Calculated properties

| Formula | Symmetry | Method | Refractive index at long wavelengths | Electronic permittivity | Refractive index at 589 nm | Birefringence at long wavelengths | Birefringence at 589 nm | Abbe number |
|---|---|---|---|---|---|---|---|---|
| RbP₃O₈ | P3̄, no. 147 | r²SCAN shifted to the HSE06 gap | 1.59 | 2.52 | 1.60 | 0.021 | 0.023 | 86 |
| RbDyMo2O8 | P-3m1 | r²SCAN shifted to the HSE06 gap | 1.78 | 3.17 | 1.82 | 0.041 | 0.043 | 31 |
| CsNaCoBr₄ | P2₁/m, no. 11 | r²SCAN+U+rVV10 shifted to the HSE06 gap | 1.73 | 3.01 | 1.77 | 0.016 | 0.016 | 31 |
| C₁₁H₁₈Cl₂N₄OPdS | P1̄, no. 2 | r²SCAN+rVV10 shifted to the HSE06 gap | 1.71 | 2.94 | 1.74 | 0.145 | 0.158 | 34 |